Simulation summary

Formula, Space group, Case, Theory, Calculated band gap [eV]
CuNi2Ru, P4/mmm, "(110) slab, 3.6 Å slab", DFT-LDA, 0.00
ZrAl2PbO6, P-3m1, "(11-20) slab, 6.9 Å slab", HSE06 hybrid DFT, 2.70
NaN3, R-3m, "(10-10) surface, 5.3 Å film", HSE06 hybrid DFT, 2.93
PtK2TeSe, C2/m, -, MS-PBEl, 1.08
CsRbAu2O2, Immm, -, DFT-LDA, 1.25
Al3CuTi4, R3m, "(11-20) slab, 4.3 Å slab", r2SCAN meta-GGA, 0.00
GaTaOBr2Cl2, P1, -, HSE06 hybrid DFT, 2.30
VTi2Si3, Amm2, "(010) slab, 5.6 Å slab", DFT (PBEsol), 0.00
ZnRhSr2, R3m, "(11-20) slab, 6.5 Å slab", HSE12s, 0.00
Ba5Se4Te, I4/m, -, PBE0, 3.35
HfPo, Fm-3m, "(001) slab, 5.9 Å slab", r2SCAN+SOC, 0.00
La4Pt6ZnHgSn8, I-42m, -, SCAN, 0.00
Fe9Ge, C2/m, "(010) surface, 7.9 Å film", HSE12s, 0.00
Al2AuAgSTe3, P1, -, HSE12, 1.89
In3Ir2, -, "(0001) surface slab, ≈11 Å thick, In → Ga substitution at the outermost In sites", HSE06 hybrid DFT, 0.00
Pd2Co3Fe5, P4/mmm, "(101) slab, 5.4 Å slab", PBEsol+DMFT, 0.00
VRh4Pt4, I4/mmm, "(110) surface, 11.5 Å film", HISS, 0.00
Al3RhSc3Si2, P-62m, -, vdW-DF3-opt2, 0.00
Bi2CoTi4, I4/mcm, "(101) slab, 6.5 Å slab", DFT (PBEsol), 0.00
Ga2AuBa, Cmcm, "(001) slab, 7.2 Å slab", r2SCAN meta-GGA, 0.00
TcRb2CsO4, I-42m, -, HSE06 hybrid DFT, 2.02
In2Ag4Au3, C2/m, -, HSE06 hybrid DFT, 0.00
GaIn5As2Sb4, C2, "(100) slab, 13.4 Å slab", DFT (PBEsol), 0.17
Ru3Nb2Ti, P4/mmm, "(110) slab, 8.6 Å slab", HSE06 hybrid DFT, 0.00